Computed values

Q: What does r²SCAN with spin-orbit coupling, ΔSCF scaled to measurement give for F4Lu2S [P4/mbm] (ion: Sb3+)?
A: The position of the A absorption band of Sb³⁺ is 3.9 eV.